{"formula": "CuAl2 on 4H-SiC (0001)", "xc": "r²SCAN with HSE06 band edges", "remark": "this method failed its lab check", "n-SBH [eV]": 1.38, "p-SBH [eV]": 1.76}
{"formula": "TaN on InGaAs2 (001)", "xc": "r²SCAN with HSE06 band edges", "remark": "this method failed a lab check: a barrier's change between two contacts on one III–V crystal; this method failed a lab check: a barrier's change between two nitrides or other such compounds on Si or Ge", "n-SBH [eV]": -0.03, "p-SBH [eV]": 0.55}